Computed values

Compound; Space group; System; Method; Remark; Highest stable charge state [e]; Minimum stable charge state [e]
ordered Ga0.125Al0.875N; Cm; substitutional Sb impurity at the Al site, ordered compound, not a random alloy, Wyckoff site 4b, 4 × N at d_avg = 1.89 Å; r2SCAN with HSE06 band edges; -; 2; -2
sinoite (Si2ON2); -; substitutional Ba impurity at the Si site; r2SCAN with HSE06 band edges; a further charge may be stable; 0.00; -2